Calculated properties

Bi2Sr9Te6 (space group P21/c), Vac_Te center
functional: r2SCAN+rVV10, against HSE06's band edges
donor transition level below the conduction band minimum: 0.41 eV
depth of the deepest CTL from the closest band edge: 0.41 eV

Al2ZnGeAs4 (space group I-4), H_i center
functional: r2SCAN+rVV10, against HSE06's band edges
donor transition level below the conduction band minimum: 0.49 eV
acceptor ionization energy: 0.84 eV
depth of the deepest CTL from the closest band edge: 0.49 eV
ΔE_form(H_i, q = +1) at the VBM: 1.04 eV

Cu2MgGeTe4 (space group I-4), interstitial H
functional: r2SCAN, against HSE06's band edges
donor transition level below the conduction band minimum: 0.12 eV
acceptor ionization energy: 0.53 eV
depth of the deepest CTL from the closest band edge: 0.12 eV
ΔE_form(H_i, q = +1) at the VBM: 1.29 eV

Al2GaSb3 (space group Imm2), H_i center
functional: r2SCAN+rVV10, against HSE06's band edges
donor transition level below the conduction band minimum: 1.00 eV
acceptor ionization energy: 0.45 eV
depth of the deepest CTL from the closest band edge: 0.45 eV
ΔE_form(H_i, q = +1) at the VBM: 1.42 eV

Al2MgSiN4 (space group Pc), Cl_i center
functional: r2SCAN, against HSE06's band edges
donor transition level below the conduction band minimum: 2.58 eV
acceptor ionization energy: 3.33 eV
depth of the deepest CTL from the closest band edge: 2.58 eV

MgBeSn2P4 (space group I-4), Ga on Sn's site
functional: r2SCAN, against HSE06's band edges
donor transition level below the conduction band minimum: 1.79 eV
depth of the deepest CTL from the closest band edge: 0.16 eV
acceptor ionization energy: 0.16 eV

CsSn2Br5 (space group I4/mcm), interstitial H
functional: r2SCAN+rVV10, against HSE06's band edges
donor transition level below the conduction band minimum: 1.19 eV
acceptor ionization energy: 1.91 eV
depth of the deepest CTL from the closest band edge: 1.19 eV

MgY2SiO6 (space group P21/c), Na_i center
functional: r2SCAN, against HSE06's band edges
donor transition level below the conduction band minimum: 1.60 eV
depth of the deepest CTL from the closest band edge: 1.60 eV

InAl3Sb4 (space group Pmc21), interstitial H
functional: r2SCAN, against HSE06's band edges
donor transition level below the conduction band minimum: 0.95 eV
acceptor ionization energy: 0.36 eV
depth of the deepest CTL from the closest band edge: 0.36 eV
ΔE_form(H_i, q = +1) at the VBM: 1.52 eV

Ga2SbP (space group I-42d), H_i center
functional: r2SCAN+rVV10, against HSE06's band edges
donor transition level below the conduction band minimum: 0.96 eV
acceptor ionization energy: 0.66 eV
depth of the deepest CTL from the closest band edge: 0.66 eV
ΔE_form(H_i, q = +1) at the VBM: 1.43 eV

TiPbO3 (space group R-3), N_O center
functional: r2SCAN+rVV10, against HSE06's band edges
donor transition level below the conduction band minimum: 2.50 eV
acceptor ionization energy: 0.55 eV
depth of the deepest CTL from the closest band edge: 0.55 eV
acceptor-related photoluminescence band maximum ħω_max: 1.64 eV
classical capture barrier: 0.76 eV

GaBe2CuTe4 (space group Pc), H_i center
functional: r2SCAN, against HSE06's band edges
donor transition level below the conduction band minimum: 1.03 eV
depth of the deepest CTL from the closest band edge: 0.60 eV
acceptor ionization energy: 0.60 eV
ΔE_form(H_i, q = +1) at the VBM: 1.47 eV

CuTbS2 (space group P21/c), H_i center
functional: r2SCAN+rVV10, against HSE06's band edges
remark: 4f levels left out
donor transition level below the conduction band minimum: 0.98 eV
acceptor ionization energy: 1.20 eV
depth of the deepest CTL from the closest band edge: 0.98 eV

PbSiO3 (space group P2/c), N on O's site
functional: r2SCAN, against HSE06's band edges
donor transition level below the conduction band minimum: 4.14 eV
acceptor ionization energy: 1.62 eV
depth of the deepest nitrogen defect level: 1.62 eV

Al2InAs3 (space group Cmc21), Si_Al center
functional: r2SCAN+rVV10, against HSE06's band edges
donor transition level below the conduction band minimum: 0.14 eV
acceptor ionization energy: 1.95 eV
depth of the deepest CTL from the closest band edge: 0.14 eV

Au3LaO6 (space group P21/m), N_O center
functional: r2SCAN, against HSE06's band edges
donor transition level below the conduction band minimum: 1.80 eV
acceptor ionization energy: 2.37 eV
depth of the deepest CTL from the closest band edge: 1.32 eV
acceptor-related photoluminescence band maximum ħω_max: 2.01 eV
classical capture barrier: 2.88 eV